Computed values

When a substitutional Li impurity at the Zn site complexed with a substitutional Cu impurity at the Zn site in wurtzite ZnO (charge -1, spin 1/2, about Cs symmetry, nucleus: Zn with 4 O at 1.95 to 1.98 Å, 3.25 Å from the atom with the most spin) is calculated with DD-PBE0 on HSE06 geometries, the quadrupole coupling eQVzz/h of ⁶⁷Zn is -1.58 MHz and the net spin on the atom (in its Voronoi cell) is 0.002 electrons.